Nb_2 cluster on bare TiSi2(001) with the C54 (Strukturbericht) structure, lowest-energy structure found, surface reactions included by r2SCAN+rVV10 (remark: may include a change of the surface itself; it reacts with the surface, and a lower structure may well be missing; the thin slab distorts; the surface is metastable, as it has a lower form) => shortest intracluster Nb–Nb distance 3.13 Å, closest contact with a surface Si atom 2.41 Å, Σq_Bader over the cluster atoms 1.16 e, Hirshfeld-partitioned net spin moment on the supported cluster 0.0 μB, cluster–support adhesion energy, E_adh (gas-phase cluster fixed in the adsorbed geometry as reference, positive for binding) 12.26 eV
Nb cluster with 3 atoms on a free-standing MoS2 single layer containing V_S at one in 16 top S sites, energetically best mounded or standing shape by r2SCAN+rVV10 => shortest intracluster Nb–Nb distance 2.15 Å, closest contact with a surface S atom 2.44 Å, Σq_Bader over the cluster atoms 1.42 e, Hirshfeld-partitioned net spin moment on the supported cluster 0.9 μB, cluster–support adhesion energy, E_adh (gas-phase cluster fixed in the adsorbed geometry as reference, positive for binding) 7.12 eV
Nb3 cluster adsorbed on clean AlN(10-10), minimum-energy surface-parallel geometry by r2SCAN+rVV10 (remark: the flat form isn't level) => shortest intracluster Nb–Nb distance 2.38 Å, closest contact with a surface N atom 2.11 Å, Σq_Bader over the cluster atoms 0.90 e, Hirshfeld-partitioned net spin moment on the supported cluster 1.0 μB, cluster–support adhesion energy, E_adh (gas-phase cluster fixed in the adsorbed geometry as reference, positive for binding) 9.79 eV
4-atom Nb nanocluster on a bare rutile TiO2(110) support, energetically best mounded or standing shape by r2SCAN+rVV10 (remark: depends on the slab's thickness) => shortest intracluster Nb–Nb distance 2.51 Å, closest contact with a surface O atom 2.03 Å, Σq_Bader over the cluster atoms 2.59 e, Hirshfeld-partitioned net spin moment on the supported cluster 0.5 μB, cluster–support adhesion energy, E_adh (gas-phase cluster fixed in the adsorbed geometry as reference, positive for binding) 9.41 eV
Nb_5 on hydroxylated α-Al2O3(0001) (15.3 bridging OH nm⁻²), energetically best mounded or standing shape by r2SCAN+rVV10 => shortest intracluster Nb–Nb distance 2.29 Å, closest contact with a surface O atom 2.27 Å, Σq_Bader over the cluster atoms 0.36 e, Hirshfeld-partitioned net spin moment on the supported cluster 1.0 μB, cluster–support adhesion energy, E_adh (gas-phase cluster fixed in the adsorbed geometry as reference, positive for binding) 3.37 eV
a 4-atom Nb cluster on Ti(0001), lowest flat-lying form by DFT (PBEsol) (remark: the program warned about an electronic state; the slab's magnetism may be an artefact) => shortest intracluster Nb–Nb distance 2.54 Å, closest contact with a surface Ti atom 2.44 Å, Hirshfeld-partitioned net spin moment on the supported cluster 0.0 μB, cluster–support adhesion energy, E_adh (gas-phase cluster fixed in the adsorbed geometry as reference, positive for binding) 13.97 eV
a 2-atom Nb cluster on Ru(0001), with a full layer of H in fcc hollows, lowest flat-lying form by r2SCAN+rVV10 => shortest intracluster Nb–Nb distance 2.89 Å, closest contact with a surface H atom 2.05 Å, Σq_Bader over the cluster atoms 1.80 e, Hirshfeld-partitioned net spin moment on the supported cluster 0.0 μB, cluster–support adhesion energy, E_adh (gas-phase cluster fixed in the adsorbed geometry as reference, positive for binding) 8.31 eV
supported Nb_3 cluster on 1L SnS2 (1T polytype), lowest-energy structure found, surface reactions included by r2SCAN+rVV10 (remark: it reacts with the surface, and a lower structure may well be missing) => shortest intracluster Nb–Nb distance 3.13 Å, closest contact with a surface S atom 2.28 Å, Σq_Bader over the cluster atoms 5.21 e, Hirshfeld-partitioned net spin moment on the supported cluster 0.7 μB, cluster–support adhesion energy, E_adh (gas-phase cluster fixed in the adsorbed geometry as reference, positive for binding) 17.36 eV
Nb_5/c-TaN(100) (clean surface, distorted cubic substrate), minimum-energy surface-parallel geometry by DFT (PBEsol) (remark: a soft, vacancy-free slab, unlike the real crystal) => shortest intracluster Nb–Nb distance 2.58 Å, closest contact with a surface N atom 2.02 Å, Σq_Bader over the cluster atoms 1.39 e, Hirshfeld-partitioned net spin moment on the supported cluster 0.0 μB, cluster–support adhesion energy, E_adh (gas-phase cluster fixed in the adsorbed geometry as reference, positive for binding) 18.06 eV